According to transition-state theory on rev-vdW-DF2//r²SCAN+rVV10, the reaction HfCl4 → HfCl3* + Cl* at a full inhibitor layer of isopropanol (bound by iPrOH → C3H7O* + ½ H2; 3.8 per nm²) on clean Ru(0001) (1.57 nm² cell, gas at 10 Pa) (remark: not checked against measurements; from a constrained structure, not a true saddle; the inhibitors move aside, over an unknown barrier; the top may be a constrained point on the way into the layer; with estimated vibrations) has an activation energy for reaction out of the adsorbed state from the Arrhenius equation at 250 °C of 0.43 eV, a base-10 logarithm of the unimolecular rate constant from the adsorbed state in s⁻¹ at 250 °C of 8.8, a lg(k_rev/s⁻¹), T = 250 °C of -1.4 and a log10 of the reaction probability at 250 °C of -5.5. According to transition-state theory on ωB97M-V//r²SCAN+rVV10, the reaction Mo(CO)6 → Mo(CO)5* + CO at a full inhibitor layer of butyl(dimethylamino)dimethylsilane (bound by SiMe2(nBu)(NMe2) + H* → SiC6H15* + C2H7N; 2.1 per nm²), less one molecule per cell, on amorphous SiO2 with 4.1 OH per nm² (1.45 nm² cell, gas at 10 Pa) (remark: not checked against measurements; one patch of a glass that a learned potential made; the slab has a lower form; with estimated vibrations) has an activation energy for reaction out of the adsorbed state from the Arrhenius equation at 250 °C of 1.27 eV, a base-10 logarithm of the unimolecular rate constant from the adsorbed state in s⁻¹ at 250 °C of 0.0, a lg(k_rev/s⁻¹), T = 250 °C of 7.1, an Arrhenius activation energy for product desorption into the gas phase at 250 °C of 0.13 eV, a lg(k_des/s⁻¹) for gaseous product desorption, T = 250 °C of 12.3 and a log10 of the reaction probability at 250 °C of -11.7. At the transition-state theory on rev-vdW-DF2//r²SCAN+rVV10 level, the reaction CH3O3S* + H2O → MeSO3H + OH* at a full inhibitor layer of methanesulfonic acid (bound by MeSO3H → CH3SO3* + ½ H2; 6.1 per nm²) on clean W(110) (1.48 nm² cell, gas at 10 Pa) (remark: r2SCAN+rVV10 missed its lab check on layers' densities and losses; a higher saddle may lie on the way; a lower path may exist; includes a rearrangement of the surface; the top comes before the co-reactant splits) shows an activation energy for reaction out of the adsorbed state from the Arrhenius equation at 250 °C of 2.08 eV and a base-10 logarithm of the unimolecular rate constant from the adsorbed state in s⁻¹ at 250 °C of -6.9. According to transition-state theory on optB88-vdW//r²SCAN+rVV10, the reaction SiMe3(NMe2) → C5H14NSi* + H* (by C-H scission; SiMe3(NMe2) = (dimethylamino)trimethylsilane) on clean Cu(100) (1.01 nm² cell, gas at 10 Pa) (remark: r2SCAN+rVV10 missed its lab check on sticking probabilities) has an activation energy for reaction out of the adsorbed state from the Arrhenius equation at 250 °C of 1.19 eV, a base-10 logarithm of the unimolecular rate constant from the adsorbed state in s⁻¹ at 250 °C of 0.7, a lg(k_rev/s⁻¹), T = 250 °C of 6.0 and a log10 of the reaction probability at 250 °C of -9.2. At the transition-state theory on rev-vdW-DF2//r²SCAN+rVV10 level, the reaction Mo(cht)(CO)3 → Mo(cht)(CO)3* (between the inhibitors; Mo(cht)(CO)3 = tricarbonyl(cycloheptatriene)molybdenum) at a full inhibitor layer of ethanol (bound by EtOH → C2H5O* + ½ H2; 5.9 per nm²) on clean Mo(110) (1.54 nm² cell, gas at 10 Pa) (remark: not checked against measurements; from a constrained structure, not a true saddle; the inhibitors move aside, over an unknown barrier; the top may be a constrained point on the way into the layer; with estimated vibrations) shows an activation energy for reaction out of the adsorbed state from the Arrhenius equation at 250 °C of 1.95 eV, a base-10 logarithm of the unimolecular rate constant from the adsorbed state in s⁻¹ at 250 °C of -8.7, a lg(k_rev/s⁻¹), T = 250 °C of -23.1 and a log10 of the reaction probability at 250 °C of -22.8. According to transition-state theory on optB88-vdW//r²SCAN+rVV10, the reaction SiMe2Cl2 → SiMe2Cl* + Cl* (SiMe2Cl2 = dichlorodimethylsilane) on clean TiN(100) (1.16 nm² cell, gas at 10 Pa) (remark: r2SCAN+rVV10 missed its lab check on sticking probabilities; a lower path may exist) has an activation energy for reaction out of the adsorbed state from the Arrhenius equation at 250 °C of 0.17 eV, a base-10 logarithm of the unimolecular rate constant from the adsorbed state in s⁻¹ at 250 °C of 11.2, a lg(k_rev/s⁻¹), T = 250 °C of 9.3 and a log10 of the forward turnover frequency in s⁻¹ at 250 °C, neglecting the reverse reaction of 4.3. At the transition-state theory on HSE06-D3(BJ)//r²SCAN+rVV10 level, the reaction [C6H6N]* + Ru(tmm)(CO)3 → [C6H6N]Ru(tmm)(CO)2* + CO (Ru(tmm)(CO)3 = tricarbonyl(trimethylenemethane)ruthenium) at a full inhibitor layer of aniline (bound by aniline + OH* → C6H6N* + H2O; 4.5 per nm²), less one molecule per cell, on a-Al₂O₃ with a surface OH coverage of 7.2 per nm² (1.11 nm² cell, gas at 10 Pa) (remark: not checked against measurements; an unconfirmed saddle; one patch of a glass that a learned potential made; the slab has a lower form; with estimated vibrations) shows an activation energy for reaction out of the adsorbed state from the Arrhenius equation at 250 °C of 1.72 eV, a base-10 logarithm of the unimolecular rate constant from the adsorbed state in s⁻¹ at 250 °C of -4.6, a lg(k_rev/s⁻¹), T = 250 °C of 9.3 and a log10 of the reaction probability at 250 °C of -18.1. According to transition-state theory on rev-vdW-DF2//r²SCAN+rVV10, the reaction [C5H7O2]* + Mo(CO)6 → [C5H7O2]Mo(CO)5* + CO at a full inhibitor layer of acetylacetone (enol) (bound by Hacac + NH2* → C5H7O2* + NH3; 3.4 per nm²) on amorphous Si₃N₄ with 4.3 NH₂ and 4.3 NH per 100 Å² of surface (1.16 nm² cell, gas at 10 Pa) (remark: not checked against measurements; its edge-sharing tetrahedra may be unusually reactive; one patch of a glass that a learned potential made; the slab has a lower form; with estimated vibrations) has an activation energy for reaction out of the adsorbed state from the Arrhenius equation at 250 °C of 1.15 eV, a base-10 logarithm of the unimolecular rate constant from the adsorbed state in s⁻¹ at 250 °C of 2.1, a lg(k_rev/s⁻¹), T = 250 °C of 9.3 and a log10 of the reaction probability at 250 °C of -11.4.